Simulation summary

triclinic C₄H₁₅B₁₁Br₆Pb [P1̄] / PBEsol+D3 (remark: doubtful) / hole effective mass (harmonic mean over directions) 3.089 m0
AlB2-type B₂Ti / BLYP / mean density of states in a window of roughly ±0.2 eV centred on EF 0.150 states/eV per atom / mean Fermi speed 4.222 10⁵ m/s
orthorhombic NbO₄Sc [Cmmm], -1.6% uniaxial strain along [100] / PBEsol / a-axis length 6.541 Å / cell length b 6.828 Å / c 3.128 Å / theoretical density 4.798 g/cm3 / ⟨dNN⟩ 1.981 Å / minimum first-shell coordination distance d_min of O 1.931 Å
tetragonal Ag₃Pt [I4/mmm] / PET-OMAD-S (machine-learned potential) / shear modulus (VRH average) 42.74 GPa / E_VRH 116.6 GPa / C11 181.2 GPa / C12 114.8 GPa / C13 130.2 GPa / C33 175.1 GPa
Ba2IrPtO6 [P-3m1] / MACE-MPA-0 (machine-learned potential) / atomic volume 15.7 Å³ per atom
rhombohedral CuGaO₆Ti₂ [R3], -3.6% biaxial strain in the (10-10) plane, other dimensions held / HSE06 / computed band gap Eg 2.03 eV
orthorhombic CaO₃Zn₂ [Immm] / HSE06 / computed lowest direct band-gap energy E_dir 3.608 eV
orthorhombic FeLi₄P₂ [Immm] / PBEsol / formation energy from the elements -0.21 eV/atom
orthorhombic PbPt₂Sc [Cmcm] / PBEsol / atomic volume 19.1 Å³ per atom
MgZrAu [P4/nmm] / HSE06 (remark: without LO-TO splitting) / highest optical phonon frequency at Γ 257 1/cm
monoclinic NbO₄Ti [C2/m] / PBEsol / formation energy from the elements -2.85 eV/atom
C14H4S12 [P-1], at 4 GPa / HSE06+D3 / maximum first-shell bond length around hydrogen 1.082 Å / volume change -19.54 %
monoclinic NbTaTi₁₀ [C2/m], +2.4% biaxial strain in the (001) plane / HSE06 / atomic volume 17.7 Å³ per atom
MgHfYAg [P4mm] / r2SCAN / formation energy from the elements -0.03 eV/atom
monoclinic Cl₂H₄K₃Rb₃ [C2] / PBEsol / electron band mass 0.62 m0
Pb2Hg2ZnTe5 [I-4m2] / BLYP (remark: doubtful: it includes the strain energy of another functional's geometry) / formation energy from the elements -0.19 eV/atom
rhombohedral Ni₅Zn [R32] / PBEsol / atomic volume 10.7 Å³ per atom
Na6Bi2SC4O16 [Fd-3] / revM06 / computed lowest direct band-gap energy E_dir 0.748 eV
InAl5As5Sb [Cm], +1.6% uniaxial strain along [010], other dimensions held / PBEsol+D3 / computed lowest direct band-gap energy E_dir 1.047 eV
orthorhombic C₃Hf₄O [Cmmm] / PBEsol / atomic volume 12.0 Å³ per atom
hcp Ar [P63/mmc] / HSE06+D3 (remark: doubtful: two programs disagree under rVV10) / c 6.398 Å; vs measured: a = 3.76, c = 6.141 Å (β, hP2, below 83.8 K)
trigonal Te [P3221] / HSE06 (remark: doubtful: it relaxed to a cell whose proportions differ from the given one's by over 8%) / lowest zone-centre optic mode frequency (negative when imaginary) 83.09 1/cm
rhombohedral HfPd₄Sn₃ [R3̄m], on the lattice of HfPd4Al3 / r2SCAN / ⟨dNN⟩ 2.672 Å / Sn-site bond distance averaged over the first neighbor shell 2.844 Å
rhombohedral Cu₂I₆Mo [R3̄] / r²SCAN+rVV10 / theoretical density 5.624 g/cm3 / ⟨dNN⟩ 2.535 Å / a-axis length 7.065 Å / c 20.17 Å / ⟨d⟩ from the I site to its 2 NNs 2.646 Å
tetragonal AlAu₂InTi₂ [P4̄m2] / LDA / formation energy from the elements -0.45 eV/atom
rhombohedral AgNi₅Sn₂ [R3m], at 2 GPa / LAK / mean density of states in a window of roughly ±0.2 eV centred on EF 0.639 states/eV per atom
rhombohedral AgF₆Rb [R3̄] / PBEsol / lowest zone-centre optic mode frequency (negative when imaginary) 66.36 1/cm
triclinic AgAuF₅ [P1̄] / r2SCAN / mean density of states in a window of roughly ±0.2 eV centred on EF 0.099 states/eV per atom
LaAu4Sn3 [P4/mmm] / HSE06 / formation energy from the elements -0.41 eV/atom
monoclinic CdZr₄ [C2/m] / LDA (remark: doubtful: it includes the strain energy of another functional's geometry) / formation energy from the elements -0.02 eV/atom
orthorhombic Fe₆NiPd₅ [Immm] / PBEsol / theoretical density 10.00 g/cm3 / ⟨dNN⟩ 2.586 Å / a-axis length 3.714 Å / cell length b 7.414 Å / c 11.17 Å / ⟨d⟩ from the Pd site to its 12 NNs 2.634 Å
orpiment (As₂S₃) / HSE06+D3(BJ) / computed lowest direct band-gap energy E_dir 2.975 eV; vs measured: As2S3 (phase not stated): smallest direct gap 2.8 eV (single crystal, absorption)